Simulation summary

| Formula | Space group | Method | Result |
|---|---|---|---|
| In2Sb4S9 | P-3c1 | AMSET without the carriers' screening of phonons (r2SCAN's bands fitted to HSE06's, with spin-orbit coupling) | share of polar phonons in the pure crystal's scattering of holes at 600 K 94 %; ratio of the best axis's peak power factor with holes at 600 K by AMSET to the worst axis's at that doping 1.8; peak power factor with holes at 600 K by AMSET along the best axis 6.4 μW/(cm K²); conductivity with 10¹⁹ holes per cm³ at 600 K by AMSET 23 S/cm; mobility with 10¹⁹ holes per cm³ at 600 K by AMSET 15 cm²/(V s) |
| CeRuC2 | Cmcm | DFT-r2SCAN | volume 13.4 Å³ per atom |